| Compound | Space group | System | Theory | Result |
|---|---|---|---|---|
| Na4Si3Ge | Pmm2 | -1% biaxial strain in the (010) plane | PET-OMAD-S (machine-learned potential) | energy difference ΔE with respect to the unstrained lattice 1.292 meV/atom; average in-plane stress (tensile positive) -0.909 GPa |
| RuSr3O6 | R-3 | - | r²SCAN | E_f -2.35 eV per atom |
| Rh2CrCd | P4/mmm | - | HSE | average Fermi velocity 5.559 10⁵ m/s; Hill-averaged Poisson ratio 0.297; longitudinal sound speed in the polycrystalline material 5.483 km/s; transverse sound velocity v_t of the polycrystalline aggregate 2.947 km/s; elastic-constant Debye temperature T_D 404.2 K |
| MnRbSb | P4/nmm | lattice fixed to that of RbMnBi | PBEsol+SOC | total magnetic moment per atom 1.44 μ_B/atom |